Computed values

We ran PBEsol on the band of the Si-Cl stretch of Cl bonded to Si (mixed with the motion of the slab's own bonds; one mode per cell) at the reacting site before the step Cl* + H* → HCl(g) (at neighbouring atoms of two dimers in one row (Si-Cl and Ge-H)) on otherwise clean Si(001)-(2×1) surface (slab model with a cell area of 2.4 nm²) (remark: not checked against measurements) and found that its absolute IR intensity A per cell (E-field perpendicular to the surface) is 24 km/mol.
We ran PBEsol on the band of the Hf-O stretch of O bonded to C and Hf (2 modes per cell) at the reacting site after the step O-H* + Hf(OMe)4 → O-Hf(OMe)3* + MeOH on hydroxylated α-cristobalite SiO2(101) (single silanols, 4.9 OH/nm²) (slab model with a cell area of 1.6 nm²) (remark: not checked against measurements; the product may have lower forms; less sure, as it couples to atoms that were held) and found that its absolute IR intensity A per cell (E-field perpendicular to the surface) is 29 km/mol.